Gold-197 Mössbauer spectra of Ca5Au2Sb (calcium gold antimonide) in I4/mcm, tetragonal was studied in r2SCAN meta-GGA, where its quadrupole splitting (Au) equals -1.09 mm/s, its field gradient Vzz (Au) equals -10.3 ×10²¹ V/m² and its field gradient's asymmetry (Au) equals 0.01.
Within r2SCAN+rVV10, gold-197 Mössbauer spectra of AuSb2Te in R-3m, rhombohedral is found to have a quadrupole splitting (Au) of 0.67 mm/s, a field gradient Vzz (Au) of 6.34 ×10²¹ V/m² and a field gradient's asymmetry (Au) of 0.00.
Within r2SCAN meta-GGA, the 197Au Mössbauer spectrum of PdCu2Au in I4/mmm is found to have a quadrupole splitting (Au) of 1.01 mm/s, a field gradient Vzz (Au) of 9.55 ×10²¹ V/m² and a field gradient's asymmetry (Au) of 0.00.
Within r2SCAN meta-GGA, gold-197 Mössbauer spectra of Ti2PdAu2 intermetallic in Cmcm, orthorhombic is found to have a quadrupole splitting (Au) of -1.36 mm/s, a field gradient Vzz (Au) of -12.8 ×10²¹ V/m² and a field gradient's asymmetry (Au) of 0.07.
Within r2SCAN meta-GGA, gold-197 Mössbauer spectra of Rh3AuGa2 intermetallic in P4/mmm, tetragonal is found to have a quadrupole splitting (Au) of 0.45 mm/s, a field gradient Vzz (Au) of 4.28 ×10²¹ V/m² and a field gradient's asymmetry (Au) of 0.00.
Gold-197 Mössbauer spectra of LaAu2Zn5 intermetallic in Immm, orthorhombic was studied in r2SCAN meta-GGA, where its quadrupole splitting (Au) equals -1.38 mm/s, its field gradient Vzz (Au) equals -12.9 ×10²¹ V/m² and its field gradient's asymmetry (Au) equals 0.25.
Within r2SCAN meta-GGA, the 197Au Mössbauer spectrum of PdPtAu in C2/m is found to have a quadrupole splitting (Au) of -0.23 mm/s, a field gradient Vzz (Au) of -1.94 ×10²¹ V/m² and a field gradient's asymmetry (Au) of 0.82.
The 197Au Mössbauer spectrum of AuSb2Se in C2/m was studied in r2SCAN meta-GGA, where its quadrupole splitting (Au) equals -0.56 mm/s, its field gradient Vzz (Au) equals -5.27 ×10²¹ V/m² and its field gradient's asymmetry (Au) equals 0.11.
Within r2SCAN meta-GGA, the 197Au Mössbauer spectrum of Mg4AuGe in P4/mmm is found to have a quadrupole splitting (Au) of -0.76 mm/s, a field gradient Vzz (Au) of -7.15 ×10²¹ V/m² and a field gradient's asymmetry (Au) of 0.00.
The 197Au Mössbauer spectrum of Zr5Fe2Au in I4/mcm was studied in r2SCAN meta-GGA, where its quadrupole splitting (Au) equals 1.02 mm/s, its field gradient Vzz (Au) equals 9.58 ×10²¹ V/m² and its field gradient's asymmetry (Au) equals 0.11.
Within r2SCAN meta-GGA, the 193Ir Mössbauer spectrum of CaAgIrF6 in P-31c is found to have a quadrupole splitting (Ir) of -0.66 mm/s, a field gradient Vzz (Ir) of -4.25 ×10²¹ V/m² and a field gradient's asymmetry (Ir) of 0.00.
Gold-197 Mössbauer spectra of Cs2AuHgCl (cesium gold mercury chloride) in P4/nmm, tetragonal was studied in r2SCAN+rVV10, where its quadrupole splitting (Au) equals -0.44 mm/s, its field gradient Vzz (Au) equals -4.15 ×10²¹ V/m² and its field gradient's asymmetry (Au) equals 0.00.
Within r2SCAN+rVV10, the 197Au Mössbauer spectrum of LiAuBr4 in P21/c is found to have a quadrupole splitting (Au) of -0.35 mm/s, a field gradient Vzz (Au) of -3.07 ×10²¹ V/m² and a field gradient's asymmetry (Au) of 0.62.
Within r2SCAN meta-GGA, gold-197 Mössbauer spectra of V5Au intermetallic in Cmmm, orthorhombic is found to have a quadrupole splitting (Au) of 3.05 mm/s, a field gradient Vzz (Au) of 28.0 ×10²¹ V/m² and a field gradient's asymmetry (Au) of 0.41.
Iridium-193 Mössbauer spectra of YIr3B4 (yttrium iridium boride) in P63/m, hexagonal was studied in r2SCAN meta-GGA, where its quadrupole splitting (Ir) equals 2.43 mm/s, its field gradient Vzz (Ir) equals 15.3 ×10²¹ V/m² and its field gradient's asymmetry (Ir) equals 0.44.
Gold-197 Mössbauer spectra of MgAuGa3 intermetallic in P21/m, monoclinic was studied in r2SCAN meta-GGA, where its quadrupole splitting (Au) equals -1.36 mm/s, its field gradient Vzz (Au) equals -12.7 ×10²¹ V/m² and its field gradient's asymmetry (Au) equals 0.22.
Within r2SCAN meta-GGA, iridium-193 Mössbauer spectra of MgIrGa2 intermetallic in P21/c, monoclinic is found to have a quadrupole splitting (Ir) of 1.73 mm/s, a field gradient Vzz (Ir) of 10.5 ×10²¹ V/m² and a field gradient's asymmetry (Ir) of 0.66.
Gold-197 Mössbauer spectra of Y3Mg3CuAgAu in P-6, hexagonal was studied in r2SCAN meta-GGA, where its quadrupole splitting (Au) equals 1.91 mm/s, its field gradient Vzz (Au) equals 18.1 ×10²¹ V/m² and its field gradient's asymmetry (Au) equals 0.00.
The 193Ir Mössbauer spectrum of LiMgIrH6 in P-43m was studied in r2SCAN meta-GGA, where its quadrupole splitting (Ir) equals -0.18 mm/s, its field gradient Vzz (Ir) equals -1.20 ×10²¹ V/m² and its field gradient's asymmetry (Ir) equals 0.00.
Iridium-193 Mössbauer spectra of Sr2Mg3Ir2 intermetallic in C2/m, monoclinic was studied in r2SCAN meta-GGA, where its quadrupole splitting (Ir) equals 2.82 mm/s, its field gradient Vzz (Ir) equals 16.0 ×10²¹ V/m² and its field gradient's asymmetry (Ir) equals 0.94.
Gold-197 Mössbauer spectra of Ti2Co2Au intermetallic in P4/mbm, tetragonal was studied in r2SCAN meta-GGA, where its quadrupole splitting (Au) equals 3.08 mm/s, its field gradient Vzz (Au) equals 29.0 ×10²¹ V/m² and its field gradient's asymmetry (Au) equals 0.00.
Within r2SCAN meta-GGA, gold-197 Mössbauer spectra of AuGeSe in Pca21, orthorhombic is found to have a quadrupole splitting (Au) of -0.58 mm/s, a field gradient Vzz (Au) of -5.34 ×10²¹ V/m² and a field gradient's asymmetry (Au) of 0.41.
Within r2SCAN meta-GGA, iridium-193 Mössbauer spectra of MgFeIrO6 (magnesium iron iridium oxide) in P-31c, trigonal is found to have a quadrupole splitting (Ir) of 2.10 mm/s, a field gradient Vzz (Ir) of 13.6 ×10²¹ V/m² and a field gradient's asymmetry (Ir) of 0.00.
Within r2SCAN meta-GGA, the 193Ir Mössbauer spectrum of Nb2IrPd in P4/mmm is found to have a quadrupole splitting (Ir) of -0.71 mm/s, a field gradient Vzz (Ir) of -4.62 ×10²¹ V/m² and a field gradient's asymmetry (Ir) of 0.00.
Within r2SCAN meta-GGA, gold-197 Mössbauer spectra of HfNbAu intermetallic in P4/nmm, tetragonal is found to have a quadrupole splitting (Au) of -1.98 mm/s, a field gradient Vzz (Au) of -18.6 ×10²¹ V/m² and a field gradient's asymmetry (Au) of 0.00.
Within r2SCAN meta-GGA, gold-197 Mössbauer spectra of AmAu4 intermetallic in I4/mmm, tetragonal is found to have a quadrupole splitting (Au) of -1.76 mm/s.
Gold-197 Mössbauer spectra of CaLaAu2Zn2 intermetallic in P-3m1, trigonal was studied in r2SCAN meta-GGA, where its quadrupole splitting (Au) equals 3.55 mm/s, its field gradient Vzz (Au) equals 33.4 ×10²¹ V/m² and its field gradient's asymmetry (Au) equals 0.00.
Within r2SCAN meta-GGA, gold-197 Mössbauer spectra of La4NiAu intermetallic in P21/m, monoclinic is found to have a quadrupole splitting (Au) of 2.75 mm/s, a field gradient Vzz (Au) of 24.6 ×10²¹ V/m² and a field gradient's asymmetry (Au) of 0.57.
The 193Ir Mössbauer spectrum of Ag3IrBr2F6 in C2/m was studied in r2SCAN meta-GGA, where its quadrupole splitting (Ir) equals 4.48 mm/s, its field gradient Vzz (Ir) equals 27.7 ×10²¹ V/m² and its field gradient's asymmetry (Ir) equals 0.56.
The 193Ir Mössbauer spectrum of Ca2IrZn3Ge4 in P-4m2 was studied in r2SCAN meta-GGA, where its quadrupole splitting (Ir) equals -1.55 mm/s, its field gradient Vzz (Ir) equals -10.0 ×10²¹ V/m² and its field gradient's asymmetry (Ir) equals 0.00.
Gold-197 Mössbauer spectra of Y2Au2Sn3 intermetallic in Cmcm, orthorhombic was studied in r2SCAN meta-GGA, where its quadrupole splitting (Au) equals 1.97 mm/s, its field gradient Vzz (Au) equals 18.5 ×10²¹ V/m² and its field gradient's asymmetry (Au) equals 0.21.
Within r2SCAN meta-GGA, gold-197 Mössbauer spectra of Sr6PtAu2 intermetallic in P21/c, monoclinic is found to have a quadrupole splitting (Au) of -0.89 mm/s, a field gradient Vzz (Au) of -8.11 ×10²¹ V/m² and a field gradient's asymmetry (Au) of 0.49.